First-principles data

Crystal & Space group & Case & Method & Remark & Specific surface energy [J/m²] \\
\hline
monoclinic MgTi(PO$_{4}$)$_{2}$ (112) surface & #12 & - & r²SCAN & - & 0.68 \\
trigonal InAl$_{2}$BiSb$_{2}$ (0001) surface & #156 & - & r2SCAN+rVV10 & - & 0.68 \\
tetragonal AgO (201) surface & #131 & - & r²SCAN & - & 0.66 \\
orthorhombic AsOCl (102) surface & #19 & - & r2SCAN+rVV10 & - & 0.18 \\
antiperovskite Co$_{4}$N (211) surface & - & - & r²SCAN & - & 2.08 \\
rhombohedral Sc$_{2}$(CN$_{2}$)$_{3}$ (01$\bar{1}$2) surface & #167 & - & r²SCAN & - & 0.55 \\
tetragonal WMo$_{2}$Sb$_{4}$AsTe$_{2}$ (100) surface & #139 & - & r2SCAN+rVV10 & may be polar & 1.34 \\
orthorhombic In$_{4}$P$_{2}$Te$_{3}$ (110) surface & #44 & - & r2SCAN+rVV10 & - & 0.54 \\
orthorhombic ScAlTiO$_{5}$ (011) surface & #38 & - & r²SCAN & - & 1.06 \\
orthorhombic Ni$_{3}$ZnAlGe$_{5}$ (121) surface & #71 & nonmagnetic calculation & GGA-PBEsol & - & 1.04 \\
tetragonal BaRh$_{2}$Ge$_{2}$ (001) surface & #139 & - & GGA-PBEsol & - & 0.83 \\
triclinic Tl$_{2}$PdAs$_{4}$Se$_{8}$ (001) surface & #2 & - & r2SCAN+rVV10 & - & 0.20 \\
tetragonal Ag$_{2}$MgGeS$_{4}$ (101) surface & #82 & - & r²SCAN & - & 0.46 \\
rhombohedral LaYCS (10$\bar{1}$1) surface & #160 & - & r²SCAN & - & 1.15 \\
Ga2SiS & I-42d & (110) surface & r²SCAN & - & 0.76 \\
tetragonal Pb$_{2}$ThZrO$_{6}$ (112) surface & #100 & - & r²SCAN & - & 0.61 \\
triclinic Ga$_{3}$OCl$_{5}$ (1$\bar{1}$0) surface & #2 & - & r²SCAN & - & 0.06 \\
stannite-type Cu$_{2}$ZnSiS$_{4}$ (102) surface & - & - & r²SCAN & - & 0.60 \\
tetragonal Al$_{4}$C$_{2}$SeS (112) surface & #82 & - & r²SCAN & - & 1.44 \\
orthorhombic Ca$_{2}$Ta$_{2}$O$_{7}$ (110) surface & #74 & - & r²SCAN & may be polar & 1.35 \\
orthorhombic IrBeB$_{3}$ (010) surface & #31 & - & GGA-PBEsol & - & 2.32 \\
Ca3AlSb3 & Pnma & (001) surface & r²SCAN & - & 0.53 \\
monoclinic ScSbO$_{4}$ (10$\bar{1}$) surface & #14 & - & r²SCAN & - & 1.38 \\
tetragonal MgGa$_{2}$SiAs$_{4}$ (103) surface & #121 & - & r²SCAN & - & 0.80 \\
TaTc & Pm-3m & (221) surface & r²SCAN & - & 3.52 \\
rhombohedral Na$_{6}$LiSc$_{14}$As$_{7}$S$_{14}$ (12$\bar{3}$2) surface & #148 & - & r²SCAN & - & 0.74 \\
rhombohedral Pb$_{3}$Bi$_{3}$InTe$_{8}$ (02$\bar{2}$1) surface & #166 & - & r2SCAN+rVV10 & - & 0.33 \\
hexagonal TaAu$_{2}$ (11$\bar{2}$0) surface & #191 & - & r2SCAN+rVV10 & - & 2.23 \\
orthorhombic LaBiO$_{2}$S (010) surface & #63 & - & r²SCAN & - & 0.85 \\
Cs2MgGeTe4 & I-42m & (301) surface & r2SCAN+rVV10 & - & 0.35 \\
monoclinic ZnGaGeN$_{3}$ (203) surface & #4 & - & r²SCAN & - & 1.83 \\
trigonal Sr$_{3}$Mg$_{2}$CdZn$_{3}$Sb$_{6}$ (10$\bar{1}$0) surface & #157 & - & r²SCAN & - & 0.54 \\